Simulation summary

monoclinic AlIS (P21/m, monoclinic) / HSE06+D3(BJ) / calculated electronic band gap 2.24 eV
NiAs-type magnesium telluride, +1% strain along [1-100], no Poisson relaxation / HLE17 / calculated electronic band gap 1.47 eV [experiment: unstrained MgTe (phase not stated): band gap 3.49 eV]
NbAu2 (Immm) / r²SCAN / calculated electronic band gap 0.00 eV
rhombohedral F6InRh (R-3, rhombohedral) / MS2 / calculated electronic band gap 2.35 eV
tetragonal Nb3Ta2 (I4/mmm, tetragonal) / r²SCAN / calculated electronic band gap 0.00 eV
hexagonal Al3Hf2Ti2 (P6/mmm, hexagonal), +3% [1-100] uniaxial strain / r²SCAN / calculated electronic band gap 0.00 eV
triclinic C7H9NO2S (P1, triclinic) / HSE06+D3(BJ) / calculated electronic band gap 5.12 eV
orthorhombic TaGe2 (tantalum digermanide) (Pnma, orthorhombic) / WC / calculated electronic band gap 0.00 eV [experiment: TaGe2 (C40, P6222): band gap 0 eV (a metal, no gap)]